Within hybrid DFT (HSE06), GdLaO2 (C2/m) is found to have a density of states within about 0.4 eV of the Fermi level of 0.224 states/eV per atom, a spin polarisation near the Fermi level of 10.35 % and a largest spin moment on one atom of 6.960 μB.
AuSn2Sb (C2/m) was studied in optB86b-vdW, where its density of states within about 0.4 eV of the Fermi level equals 0.456 states/eV per atom.
Within DFT (PBEsol), Ta3Nb3Cd3Ag (Amm2) is found to have a density of states within about 0.4 eV of the Fermi level of 0.623 states/eV per atom, a shear modulus (Hill average) of 56.15 GPa, a Young's modulus (Hill average) of 147.9 GPa, a highest zone-centre vibration of the computed cell of 211.6 cm⁻¹, an energy of mixing from Ta6Cd3Ag and Nb6Cd3Ag in the Amm2 structure of -1.359 meV/atom and a Poisson's ratio (Hill average) of 0.317.
Within AM05, SnPb5C2 (I-4) is found to have a density of states within about 0.4 eV of the Fermi level of 0.299 states/eV per atom.